We ran r2SCAN+rVV10 on a 4-atom Cu cluster on α-cristobalite SiO2(101) with 4.9 NH2 per nm² (lowest heaped or upright form) (remark: may include a change of the surface itself; the surface is metastable, as it has a lower form) and found that its minimum Cu–Cu distance within the cluster is 2.22 Å, its shortest bond length to surface N is 1.98 Å, its net Bader charge of the cluster is -0.08 e, its μ_spin(cluster), Hirshfeld is 0.0 Bohr magnetons and its adhesion energy relative to the free cluster frozen in its supported geometry (positive = bound) is 2.47 eV.